First-principles data

r2SCAN gives the lanthanum iron zirconium oxide La3Fe5ZrO14 [P321] a net magnetic moment of 0.22 μB/atom.